lithium magnesium silicide (Li<sub>2</sub>MgSi) (space group Fm-3m)
functional: DFT (r2SCAN)
highest vibration at Γ, without the longitudinal shift: 404 cm⁻¹
lowest optical vibration: 178 cm⁻¹
root-mean-square frequency of the vibrations: 293 cm⁻¹

intermetallic LuGa<sub>3</sub> (space group Pm-3m)
functional: DFT (r2SCAN)
highest vibration at Γ, without the longitudinal shift: 188 cm⁻¹
lowest optical vibration: 97 cm⁻¹
frequency of Lu in step with its own copies: 117 cm⁻¹